r2SCAN+rVV10 run on surface-hydroxylated m-ZrO₂(1̄11) (4.5 OH_br/nm²), Hf atom (in C7H12HfNO; bonded to O, N and 5 C, and to 2 O of the surface) of the adsorbed product of the step O-Hf(C5H5)(NMe2)2* + H2O → O-Hf(C5H5)(NMe2)(OH)* + HNMe2 (earlier: HfCp(NMe2)3 binds at O-H and loses NMe2 as HNMe2), coverage 0.75 per nm² (remark: the product may have lower forms) finished: height along the surface normal, measured from the adsorbate-free slab's topmost heavy atom = 1.2 Å
LAK with a full core hole on r2SCAN geometries run on a-In₂O₃, O atom (neighbours In at 2.06 Å (which has 4 O), In at 2.21 Å (4 O), In at 2.24 Å (5 O); 2.84 Å from the defect) at an O vacancy (charge 0; the missing O was bonded to 3 In; nearest metals In at 1.7 Å, In at 2.0 Å, In at 2.6 Å, In at 3.8 Å and In at 3.8 Å) (remark: such values missed their lab check; a learned potential made the glass; it may ionize in a larger cell) finished: chemical shift of the O K absorption edge onset vs. the same atom with the defect absent = -0.83 eV, O K-edge absorption centroid shift relative to the same atom without the defect = 0.06 eV
r2SCAN on r2SCAN+rVV10 geometries run on Al₂O₃ (amorphous), reaction Al-O + H2S → Al-SH + H-O of one molecule with one Al-O bond, at one 1.82 Å bond picked as typical, with the attacked Al bonded to 5 O, and the leaving O to 3 Al at angles of 118° and 132° to the bond (remark: not checked against measurements; a learned potential made the glass; other bonds change too; the search is unsure in glasses with a metal; includes a lasting rearrangement of the glass) finished: pre-reaction complex (PRC) formation energy from the free gas molecule and the empty glass host = 4.65 eV
LAK on r2SCAN geometries run on InGaZnO₄ in a low-density amorphous state at 5.24 g/cm³, O atom (bonded to 2 In, 1 Ga and 1 Zn at 1.91 to 2.25 Å), defect-free, quenched sample 6 (remark: such values missed their lab check; a learned potential made the glass) finished: oxygen-17 quadrupolar coupling C_Q = 2.25 MHz
r²SCAN run on TiN (Fm3̄m), hydrogen interstitial (Hᵢ), most stable site, H next to 4 Ti and 4 N finished: QTAIM atomic charge q(H) = -0.36 e, V_Bader(H) = 2.9 Å^3
HSE06 on r2SCAN geometries run on amorphous In-Ga-Zn-O (In:Ga:Zn = 3:1:2), O atom (bonded to 1 In and 2 Ga; to 1 In and 3 Ga without the defect; 1.79 Å from the defect) at an O vacancy (charge +2; the missing O was bonded to 2 In and 1 Ga; nearest metals Ga at 2.4 Å, In at 2.6 Å, Ga at 3.2 Å, In at 3.3 Å and Zn at 3.4 Å) (remark: such values missed their lab check; a learned potential made the glass) finished: oxygen-17 quadrupolar coupling C_Q = 4.40 MHz
rev-vdW-DF2 run on GaMe3 adsorbed on Mo(110), with half a layer of O in threefold hollows (2×1), coverage 0.89 per nm², intact (remark: at best metastable, as a reacted form is lower in r2SCAN+rVV10) finished: shortest adsorbate–surface C–Mo distance = 2.42 Å
transition-state theory on HSE06-D3(BJ)//r2SCAN+rVV10 run on amorphous MoO₃ with 4.1 × 10¹⁴ OH/cm² (model of Mo native oxide), reaction O-H* + HfCp(NMe2)3 → O-Hf(C5H5)(NMe2)2* + HNMe2 (HfCp(NMe2)3 = (cyclopentadienyl)tris(dimethylamido)hafnium), 1.46 nm² cell, gas at 10 Pa (remark: r2SCAN+rVV10 missed its lab check on sticking probabilities; an electron probably moves on adsorption; an upper limit; its electronic state is in doubt; no saddle was found; one patch of a glass that a learned potential made) finished: log10 of the net rate per site in s⁻¹ at 150 °C, ignoring competing reactions = 4.1, log10 of the net rate per site in s⁻¹ at 250 °C, ignoring competing reactions = 4.1, log10 of the net rate per site in s⁻¹ at 350 °C, ignoring competing reactions = 4.0, log10 of the net rate per site in s⁻¹ at 450 °C, ignoring competing reactions = 4.0
harmonic transition-state theory on optB88-vdW//rev-vdW-DF2 run on formation of Ru* and F* from RuF* on the Ru(0001) surface with N preadsorbed at an areal density of 5.9 nm⁻², 1.02 nm² cell (remark: the same calculation in rev-vdW-DF2 missed its lab check on clean surfaces' barriers; the layer rearranges into a higher form than its reference, and a lower one may exist) finished: log10 of the forward rate coefficient in s⁻¹ at 200 °C = 1.7, log10 of the forward rate coefficient in s⁻¹ at 300 °C = 3.6, log10 of the forward rate coefficient in s⁻¹ at 400 °C = 4.9, 300 °C reverse rate constant per site at unit coverages, log10(k/s⁻¹) = 10.2
HSE run on a Si dangling bond (backed by two Ge and one Si) with P in place of the Si near the interface of HfO2/SiO2 on Si0.75Ge0.25(001) strained to Si, 0.6 Å into the Si0.75Ge0.25 from interface 4, the lower (001) face of Si0.75Ge0.25 against SiO2 (remark: one site in one model; shallow levels aren't counted) finished: charge state with the lowest formation energy at every Fermi level in the Si₀.₇₅Ge₀.₂₅ gap = 0.00 e
DD-r2SCAN run on HfSiO4 (I41/amd), vacancy of Si, net spin 3 μB at charge +1 and 2 μB at charge 0 (remark: the same atoms are lower as another defect; the spin is unsure) finished: mass-weighted lattice relaxation ΔQ between the +1 and 0 charge states = 3.55 amu^½ Å, largest shift in atomic position between the relaxed +1 and 0 charge states = 0.18 Å
GGA-PBEsol run on GaP (F4̄3m), in tension along [111], other stresses relaxed finished: tensile stress (true) at 15% extension = 16.0 GPa, tensile stress (true) at 16% extension = 16.1 GPa, tensile stress (true) at 17.5% extension = 15.9 GPa, tensile stress (true) at 20% extension = 14.6 GPa
a collision-limit estimate on PBE0-D3(BJ) run on gas-phase reaction In(OEt)3 → In(OEt)2 + OEt (remark: not checked against measurements) finished: upper-limit estimate of log10(k_∞ / s⁻¹) at T = 200 °C = -9.0, upper-limit estimate of log10(k_∞ / s⁻¹) at T = 300 °C = -3.9, upper-limit estimate of log10(k_∞ / s⁻¹) at T = 400 °C = -0.3
r2SCAN+rVV10 run on otherwise H-covered Si(001)-2×1, band of the rock of SbH2 bonded to Ge (one mode per cell) at the reacting site after the step SbH3(g) → SbH2* + H* (at the two atoms of one dimer (bare Ge and bare Ge)), 2.4 nm² cell (remark: not checked against measurements; this method's intensities are noisy on Si and Ge, and weak ones by twofold or more; the product may have lower forms) finished: per-cell infrared absorption intensity for light polarized normal to the surface = 2.5 km/mol
HSE06 on r2SCAN geometries run on amorphous In-Ga-Zn-O (In:Ga:Zn = 5:1:6), Zn atom (neighbours O at 1.88, 1.89 and 1.89 Å; nearest metal In at 3.08 Å; 2.48 Å from the defect) at an O vacancy (charge +1; the missing O was bonded to 1 In and 3 Zn; nearest metals In at 2.0 Å, Zn at 2.4 Å, Zn at 2.5 Å, Zn at 2.7 Å and Zn at 3.7 Å) (remark: not checked against measurements; a learned potential made the glass; the isotropic part lacks core polarization; this form is never the stable one in HSE06) finished: isotropic HFCC of ⁶⁷Zn = -6.8 MHz, principal value of A(⁶⁷Zn) with the smallest magnitude = -3.9 MHz, ⁶⁷Zn hyperfine coupling A_yy (intermediate-magnitude principal value) = -7.5 MHz, ⁶⁷Zn HFC tensor principal value of greatest magnitude = -8.9 MHz
binary-encounter-Bethe (BEB) theory on Hartree-Fock orbitals with an ωB97M-V threshold run on gaseous IrBr, name: iridium monobromide (remark: not checked against measurements; Hartree-Fock's electronic state may differ from DFT's) finished: Maxwellian electron-impact ionization rate coefficient at T_e = 2 eV = 4.7e-16 m³/s, Maxwellian electron-impact ionization rate coefficient at T_e = 3 eV = 3.4e-15 m³/s, Maxwellian electron-impact ionization rate coefficient at T_e = 5 eV = 1.9e-14 m³/s, Maxwellian electron-impact ionization rate coefficient at T_e = 10 eV = 8.6e-14 m³/s
r2SCAN+rVV10 run on polar orthorhombic (Pca21) Hf0.5Zr0.5O2 with Gd on 6.25% of the cation sites and compensating vacancies on 1.56% of the O sites, (111) film at 0% biaxial strain, one quasi-random Hf15Zr15Gd2O63 cell (remark: not checked against measurements) finished: one third of the trace of the static dielectric tensor at fixed strain = 23.1, static relative permittivity ε_r along the film normal at constant strain = 22.9, orientationally averaged ε_∞ = 4.84, static dielectric tensor component ε_11 at fixed strain, with 1 along the long axis a = 20.0, clamped static relative permittivity along b = 24.4, ε_33^S (static, polar axis c) = 25.0
r2SCAN on HSE06 geometries run on zinc-blende SiGe (F-43m), interstitial Cu, an ordered alloy, charge 0, spin 1/2, about Td symmetry, nucleus: Si with 4 Ge at 2.40 Å, 9.9 Å from the atom with the most spin, mean of 12 alike (remark: probably depends on the cell's size) finished: Voronoi spin population of the atom = 0.007 electrons
transition-state theory on r2SCAN+rVV10 run on clean W(110) surface, reaction Hf(OtBu)4 → C16H35HfO4* + H* (by C-H scission; Hf(OtBu)4 = tetrakis(tert-butoxo)hafnium) at a full inhibitor layer of pyridine (bound by pyridine → C5H4N* + ½ H2; 4.7 per nm²), 1.48 nm² cell, gas at 10 Pa (remark: not checked against measurements; assumes that the H is carried off; the inhibitors move aside, over an unknown barrier; with estimated vibrations) finished: log10 of the net rate per site in s⁻¹ at 150 °C, ignoring competing reactions = -29.6, log10 of the net rate per site in s⁻¹ at 250 °C, ignoring competing reactions = -25.4, log10 of the net rate per site in s⁻¹ at 350 °C, ignoring competing reactions = -22.5
transition-state theory on r2SCAN+rVV10 run on beta-Si₃N₄ (0001) with 6.0 OH and 6.0 NH groups per nm², (ethylcyclopentadienyl)(pyrrolyl)ruthenium adsorbed, 1.50 nm² cell, gas at 10 Pa (remark: not checked against measurements; the slab has a lower form) finished: log10 θ_mol,eq (fractional, non-reactive) at 250 °C = -4.8
HSE run on wurtzite AlN (P6₃mc), vacancy-magnesium pair (V_Al–Mg_Al), in its lowest form at each charge (remark: the pair may not be bound; not checked against measurements) finished: change in charged-state formation energy at E_F = VBM, q = -2, hydrostatic ΔV/V = -1.5% = 184 meV, change in charged-state formation energy at E_F = VBM, q = -2, hydrostatic ΔV/V = +1.5% = -200 meV, formation enthalpy change of the defect in charge state -2 with -2% equibiaxial strain in the (001) plane, Fermi energy at the valence-band edge = 806 meV, formation enthalpy change of the defect in charge state -2 with +2% equibiaxial strain in the (001) plane, Fermi energy at the valence-band edge = -960 meV, strain-induced shift in formation energy for the lowest-energy defect orientation, uniaxial stress along [100], -1% strain, q = -2, E_F = E_VBM = 145 meV, strain-induced shift in formation energy for the lowest-energy defect orientation, uniaxial stress along [100], +1% strain, q = -2, E_F = E_VBM = -192 meV
DFT-LDA run on monoclinic (P21/c) ZrO2 with La on 6.25% of the cation sites and Nb on 6.25% of the cation sites, clamped to the polar phase's (001) plane at 0% biaxial strain, in its own lowest orientation, one quasi-random Zr28La2Nb2O64 cell (remark: not checked against measurements) finished: one third of the trace of the static dielectric tensor at fixed strain = 21.0, ε_⊥ at constant strain (long axis ∥ film normal, twofold axis in the film plane) = 17.1, orientationally averaged ε_∞ = 5.42, smallest principal value of ε_r^S (static) = 16.9, intermediate principal static dielectric constant at constant strain = 22.4, largest principal static ε_r at constant strain = 23.7
PBEsol + dilute-defect thermodynamics run on W₅Si₃ (I4/mcm), 0.2 at.% excess Si (remark: the same calculation in r2SCAN missed its lab check on diffusion in compounds) finished: effective activation energy for W-vacancy-mediated diffusion in the basal plane at 300 °C (formation + migration) = 4.54 eV, Q_eff (E_f + E_m) for diffusion via Si interstitials, ⊥ c, 300 °C = 5.63 eV
HSE06 ΔSCF on r2SCAN+rVV10 geometries run on α-cristobalite SiO₂(101) slab terminated by 2.4 Me3SiO and 2.4 OH groups per nm² of surface, surface C atom (bonded to 3 H, and to N of the adsorbate; 0.4 Å below the adsorbate-free surface's top heavy atom) beside reacted N2O (turned into CH3N2O (with CH3 from the slab, on Si)), coverage 0.61 per nm² (remark: its lab check passed, but had no case like this; one of several forms of this termination; other products may be lower) finished: C 1s binding energy (referenced to the vacuum level of the adsorbate-free surface, calibrated to one measured line) = 290.77 eV